Calculated properties

| crystal | system | theory | remark | result |
|---|---|---|---|---|
| Si(100)(2×1) with two Cl atoms per dimer (one on each Si) | etch step (*Si)2(*SiCl)Si• + SF6(g) → (*Si)2(*SiCl)SiF + SF5(g) (the dangling bond taking F from SF6), 1.18 nm² surface cell | transition-state theory on RPBE//r2SCAN+rVV10 | r2SCAN+rVV10 missed its lab check on barriers; semilocal DFT tends to lower or remove radicals' barriers | log₁₀[r(1 Torr, 25 °C)/s⁻¹] for reaction from the gas phase (r per free site) -3.2; log₁₀[r(1 Torr, 250 °C)/s⁻¹] for reaction from the gas phase (r per free site) -0.2; log₁₀[r(1 Torr, 600 °C)/s⁻¹] for reaction from the gas phase (r per free site) 1.6 |
| OH-covered amorphous SiO$_{2}$ (4.1 nm⁻²) | etch step (*O)2Si(OH)2 + H2O(g) → (*O)Si(OH)3 + *OH (H2O breaking the Si-O back bond), Si site with initial Si–O bond lengths of 1.60, 1.63, 1.64 and 1.64 Å, cell area 1.45 nm² | transition-state theory on ωB97M-V//r2SCAN+rVV10 with a CCSD(T) cluster correction | r2SCAN+rVV10 missed its lab check on barriers; a higher saddle may lie on the way; one patch of a glass that a learned potential made; one site of one small amorphous model; the surface is metastable, as it has a lower form | log10 of the rate of passing over the activation barrier in s⁻¹ per available site, gas reactant at 1 Torr, 25 °C -12.8; log10 of the rate of passing over the activation barrier in s⁻¹ per available site, gas reactant at 1 Torr, 250 °C -6.5; log10 of the rate of passing over the activation barrier in s⁻¹ per available site, gas reactant at 1 Torr, 600 °C -3.1; base-10 logarithm of the forward rate constant in s⁻¹ at 25 °C, with the adsorbed state as the initial state -11.0; base-10 logarithm of the forward rate constant in s⁻¹ at 250 °C, with the adsorbed state as the initial state -1.2; base-10 logarithm of the forward rate constant in s⁻¹ at 600 °C, with the adsorbed state as the initial state 4.0 |